Computed values

crystal	space group	system	functional	remark	result
tetragonal BaGeNiSn$_2$	I4mm	(101) surface plane, outermost layer Ba, subsurface Sn and Ni	r2SCAN	-	workfunction 1.79 eV
TmCo4B	P6/mmm	(0001) surface, ending in TmCo2 over 3 Co	r2SCAN	-	workfunction 4.03 eV
Ca$_2$Ga$_{0.5}$Al$_{1.5}$O$_5$	Ima2	configurationally random alloy	r2SCAN	-	formation energy from the elements -3.14 eV per atom
rhombohedral Hf$_2$Te$_3$	R$\bar{3}$	-	r²SCAN+rVV10	-	nearest-neighbour Hf–Te distance 2.87 Å
C14 TaCo2	P63/mmc	(0001) surface, ending in Ta over Co	r2SCAN	-	workfunction 4.39 eV
cubic O$_3$Y$_2$	Ia$\bar{3}$	migration of the S$_{\mathrm{O}}$–V$_{\mathrm{O}}$ pair, bixbyite, charge state +2	r2SCAN	-	three-dimensional migration energy 2.77 eV
hexagonal Ga$_2$Mg	P6$_3$/mmc	(10$\bar{1}$2) surface plane, outermost layer Ga, subsurface Ga and 2 Mg	r2SCAN	-	scalar surface stress ½ Tr f (positive if tensile) 0.9 N/m
monoclinic CO$_8$Rb$_3$V	Cm	(010) surface plane, outermost layer Rb, subsurface O	r2SCAN	-	calculated surface band gap 2.67 eV
CSi	-	argon hopping between interstitial positions, 4H, charge state 0	r2SCAN	At the highest saddle the closed shell isn't the lowest electronic state; this method missed its lab check	diffusion barrier in the (0 0 1) plane 2.15 eV
monoclinic O$_2$Zr	P2$_1$/c	Ca$_{\mathrm{Zr}}$-H$_{\mathrm{i}}$ complex	HSE06	the host may rearrange around Ca_Zr–H_i(+1); the host may rearrange around Ca_Zr(0)	pairing energy for Fermi level at the host's own trapped hole's level (positive if bound) 0.44 eV
monoclinic F$_6$In$_2$Zr	C2/m	(110) surface plane, outermost layer In, subsurface F	r²SCAN+rVV10	-	surface formation energy 0.25 J/m²
triclinic Ho$_2$O$_{14}$S$_2$Te$_2$Zn	P$\bar{1}$	(001) surface plane, outermost layer half a plane of Zn, subsurface O	r2SCAN	-	outward displacement of the outermost Zn atoms relative to the slab centre -0.58 Å
tetragonal O$_6$Pb$_2$TiZr	P4mm	(110) surface plane, outermost layer half a plane of Pb$_2$O$_2$, subsurface ZrTiO$_4$	r2SCAN	-	surface formation energy 0.93 J/m²
monoclinic As$_3$PSn$_2$Zn$_2$	C2	(001) surface plane, outermost layer half a plane of As, subsurface Zn, from the bulk band edges	r²SCAN+rVV10	-	E$_{vac}$ − E$_{CBM}$ 4.22 eV
bixbyite Dy$_2$O$_3$	-	(201) surface plane, outermost layer O, subsurface Dy, DyO$_2$, 2 O and O	r2SCAN	4f levels left out	E − E$_{VBM}$ of occupied surface states 1.08 eV; E$_{CBM}$ − E$_{SS}$ (lowest unoccupied surface state) 0.68 eV; scalar surface stress ½ Tr f (positive if tensile) -0.6 N/m
tetragonal GaInLa$_2$	P4/mmm	(100) surface plane, outermost layer 2 La, subsurface InGa	r2SCAN	-	workfunction 3.08 eV
CrV3O10	P-4m2	-	r²SCAN+U+rVV10	-	exfoliation energy normalised by in-plane area 24.2 meV Å⁻²; exfoliation energy 73 meV/atom; density of states D(E$_F$) of the free-standing layer 0.18 per eV per atom; work function of the layer 6.69 eV
wurtzite BeO	-	(10$\bar{1}$0) surface plane, outermost layer BeO, subsurface BeO, from the bulk band edges	r2SCAN	-	ionization potential (IP) 7.60 eV
tetragonal IrPtSn$_2$Sr	P4/nmm	(100) surface plane, outermost layer IrPtSn2Sr, subsurface IrPtSn2Sr	r2SCAN	-	outward displacement of the outermost Sr atoms relative to the slab centre -0.19 Å; outward displacement of the outermost Ir atoms relative to the slab centre -0.10 Å; outward displacement of the outermost Pt atoms relative to the slab centre -0.31 Å
Ga4Sb3As	I-42m	(001) surface, ending in half a plane of Sb over 2 Ga	r²SCAN+rVV10	-	scalar surface stress ½ Tr f (positive if tensile) 1.3 N/m
X2-Lu$_2$O$_5$Si	C2/c	Zr$_{\mathrm{Lu}}$, Wyckoff site 8f, x = 0.14, y = 0.12, z = 0.84	r²SCAN with HSE06 band edges	-	N$_{unpaired}$ (q = +1) 0.00; N$_{unpaired}$ (q = 0) 1; N$_{unpaired}$ (q = -1) 2
Mg2O4Si	P-3m1	Sm substitutional on Mg, site 1a: 0 0 0	r²SCAN with HSE06 band edges	further charges may be stable	ZPL (h⁺ capture at q = 0) 5.75 eV; structural relaxation energy after a defect of charge 0 captures a hole 0.71 eV; average phonon energy for hole capture in charge state 0 92 meV; lower-bound Huang-Rhys factor for capture of a hole by the defect with charge 0 7.8; classical barrier for nonradiative hole capture in charge state 0 8.89 eV; luminescence peak if a centre of charge 0 captures a hole radiatively 5.04 eV
C10H8N6Se2Zn	Cmce	H vacancy, site 16g at 0.11 0.18 0.06	HSE06	-	charge-state transition level (+/-) referenced to the VBM 1.37 eV; charge-state transition level (+/-) under the CBM 1.66 eV
orthorhombic PbS$_3$Sn	Pnma	(100) surface plane, outermost layer Pb, subsurface S (out of SnS), S, Sn (out of SnS), S, Pb and S, from the bulk band edges	HSE06	-	ionization potential (IP) 4.55 eV